Computed values

* bare monoclinic HfO2(-111), intact adsorbed trisilylamine, coverage 0.76 per nm²: r2SCAN on r2SCAN+rVV10 geometries (remark: at best metastable, as a reacted form is lower) shift of the vacuum level by the adsorbate (relative to the adsorbate-free surface) -0.02 eV